First-principles data

Within LAK on r2SCAN geometries, an O atom (bonded to 1 Ga and 3 Zn; 3.31 Å from the defect) at an O vacancy (charge 0; the missing O was bonded to 4 Zn; nearest metals Zn at 1.5 Å, Zn at 1.6 Å, Zn at 1.9 Å, Zn at 2.2 Å and Zn at 3.1 Å) in non-crystalline Ga-Zn oxide of metal composition Ga:Zn = 1:2 (remark: such values missed their lab check; a learned potential made the glass) is found to have a quadrupole coupling C_Q of ¹⁷O of 2.18 MHz.
An O atom (bonded to 2 In, 1 Ga and 1 Zn; 3.76 Å from the defect) at interstitial H (charge -1; as a hydroxyl; nearest metals Ga at 2.4 Å, In at 2.7 Å, Ga at 2.8 Å, Ga at 3.0 Å and Ga at 3.0 Å) in amorphous phase of In-Ga-Zn-O with 3:2:1 cation stoichiometry was studied in r²SCAN (remark: such values missed their lab check; a learned potential made the glass; metals trap two of the electrons, and in HSE06 such forms are almost never as stable as charge +1), where its quadrupole coupling C_Q of ¹⁷O equals 2.71 MHz and its field-gradient asymmetry η equals 0.89.
An O atom (bonded to 1 In and 3 Ga; 3.48 Å from the defect) at an O vacancy (charge +2; the missing O was bonded to 1 In and 2 Ga; nearest metals Ga at 1.7 Å, Ga at 2.0 Å, In at 2.5 Å, Ga at 3.0 Å and Ga at 3.0 Å) in non-crystalline In-Ga oxide of metal composition In:Ga = 1:2 was studied in LAK on r2SCAN geometries (remark: such values missed their lab check; a learned potential made the glass), where its quadrupole coupling C_Q of ¹⁷O equals 1.51 MHz.
An O atom (bonded to 1 In, 2 Ga and 1 Zn; 3.81 Å from the defect) at interstitial H (charge -1; as a hydroxyl; nearest metals Ga at 2.3 Å, Ga at 2.4 Å, Ga at 2.6 Å, Ga at 2.7 Å and Ga at 2.8 Å) in amorphous phase of In-Ga-Zn-O with 1:4:1 cation stoichiometry was studied in LAK on r2SCAN geometries (remark: such values missed their lab check; a learned potential made the glass; metals trap two of the electrons, and in HSE06 such forms are almost never as stable as charge +1; includes a lasting rearrangement of the glass), where its quadrupole coupling C_Q of ¹⁷O equals 3.09 MHz.
An O atom (bonded to 4 In at 2.04 to 2.31 Å) in non-crystalline In-Zn oxide of metal composition In:Zn = 2:1 (pristine structure from quench run 5) was studied in r²SCAN (remark: such values missed their lab check; a learned potential made the glass), where its quadrupole coupling C_Q of ¹⁷O equals -2.07 MHz and its field-gradient asymmetry η equals 0.51.
Within r²SCAN, an O atom (bonded to 2 Ga and 2 Zn; 3.66 Å from the defect) at an O vacancy (charge 0; the missing O was bonded to 1 Ga and 3 Zn; nearest metals Zn at 1.5 Å, Ga at 2.2 Å, Zn at 2.4 Å, Zn at 2.6 Å and Ga at 3.1 Å) in amorphous phase of In-Ga-Zn-O with 1:3:6 cation stoichiometry (remark: such values missed their lab check; a learned potential made the glass; it may ionize in a larger cell) is found to have a quadrupole coupling C_Q of ¹⁷O of 3.66 MHz and a field-gradient asymmetry η of 0.64.
An O atom (bonded to 3 Ga; 3.56 Å from the defect) at an O vacancy (charge 0; the missing O was bonded to 3 Ga; nearest metals Ga at 1.4 Å, Ga at 1.6 Å, Ga at 2.0 Å, Zn at 3.4 Å and Ga at 3.5 Å) in non-crystalline Ga-Zn oxide of metal composition Ga:Zn = 2:1 was studied in HSE06 on r2SCAN geometries (remark: such values missed their lab check; a learned potential made the glass), where its quadrupole coupling C_Q of ¹⁷O equals 3.94 MHz.
An O atom (bonded to 3 Ga; 2.84 Å from the defect) at interstitial H (charge +1; as a hydroxyl; nearest metals Ga at 2.4 Å, Ga at 2.4 Å, Ga at 2.8 Å, Ga at 3.0 Å and Ga at 3.3 Å) in amorphous Ga2O3 was studied in HSE06 on r2SCAN geometries (remark: such values missed their lab check; a learned potential made the glass), where its quadrupole coupling C_Q of ¹⁷O equals 4.39 MHz.